Simulation summary

## cobalt disilicide [Fm-3m], indium atom occupying a silicon lattice site
GGA-PBEsol results
remark: not checked against measurements
formation energy relative to that of In's most stable site (extreme Co-rich limit, where a native defect costs no energy): 0.00 eV
formation energy relative to that of In's most stable site (extreme Si-rich limit, where a native defect costs no energy): 0.00 eV
formation energy relative to that of In's most stable site (chemical potentials midway between their two extremes): 0.00 eV